First-principles data

crystal & symmetry & system & functional & remark & result \\
\hline
AlAs$_{2}$Ga$_{3}$Sb$_{2}$ & Pmm2, orthorhombic & biaxially strained by +0.8% in the (100) plane & HSE06 & - & theoretical band-gap energy 0.66 eV \\
selenium oxydifluoride (SeOF$_{2}$) & P2$_{1}$/m, monoclinic & - & optB86b-vdW & - & theoretical smallest direct gap 3.816 eV \\
wurtzite cadmium(II) oxide & P6$_{3}$mc, hexagonal & - & r2SCAN & - & lowest zone-centre optic mode frequency (negative when imaginary) 58.81 cm^-1 \\
Au$_{2}$Ca$_{2}$CoNiP$_{4}$ & C222, orthorhombic & - & r2SCAN & - & ΔH$_{f}$ -0.55 eV atom⁻¹ \\
AlGaS$_{2}$SeTeZn & P1, triclinic & - & HISS & - & theoretical band-gap energy 2.90 eV \\
LiNaSe$_{4}$SnZn & Pc, monoclinic & - & PET-OMat-S (machine-learned potential) & - & Hill-averaged shear modulus G$_{H}$ 10.66 GPa; VRH Young's modulus 28.46 GPa; Poisson's ratio (Voigt–Reuss–Hill average) 0.335; polycrystalline longitudinal sound velocity 3.303 km s⁻¹; shear sound speed (polycrystalline) 1.646 km s⁻¹; Debye temperature (elastic) 181.2 K \\
ordered Hf$_{3}$Te$_{0.5}$Se$_{1.5}$ & Amm2, orthorhombic & - & MVS & - & theoretical band-gap energy 0.00 eV \\
MgTiPdIn & P4mm & on the lattice of MgTiCuIn & r2SCAN & - & bulk resistivity at room temperature 42.7 uOhm cm \\
AsSb$_{2}$Sc$_{4}$Te & Cmmm, orthorhombic & at the lattice parameters of Sc$_{4}$Bi$_{2}$AsTe & PBEsol & - & mean NN distance 2.827 Å; average Sb-site bond length (6 nearest neighbors) 2.896 Å \\
Ir$_{2}$LiY$_{2}$ & Immm, orthorhombic & - & LDA & - & density of states within about 0.2 eV of the Fermi energy 0.410 states/eV per atom \\
Zr3MnO & Pm-3m & -3% uniaxial strain along [110] & PBEsol+DMFT & - & largest long-lived d-shell local moment in the paramagnetic state 3.531 Bohr magnetons; largest equal-time local magnetic moment of any d shell 3.696 Bohr magnetons \\
Al$_{6}$AuCa & P4/mmm, tetragonal & - & PBEsol & without LO-TO splitting & highest Γ-point phonon frequency 409 cm^-1 \\
Mg$_{2}$S$_{5}$Te$_{2}$Zn$_{5}$ & R3m, rhombohedral & - & PBEsol & - & K$_{0}$ 61 GPa \\
CdSe$_{2}$Sn$_{2}$Te & P3m1, trigonal & under biaxial strain of +3% in the (0001) plane, other dimensions fixed & HSE06 & - & theoretical smallest direct gap 0.518 eV; ΔE vs. the undeformed cell 14.27 meV atom⁻¹; mean in-plane stress σ$_{∥}$ (positive = tensile) 2.603 GPa \\
Co4Sb4TeSe3 & R3 & - & vdW-DF & - & direction-averaged hole mass m$_{h}$ (harmonic mean) 0.424 mₑ \\
CaTi2Ir2 & I4/mmm & at 7.5 GPa & HSE06 & - & lowest zone-centre optic mode frequency (negative when imaginary) 115.2 cm^-1 \\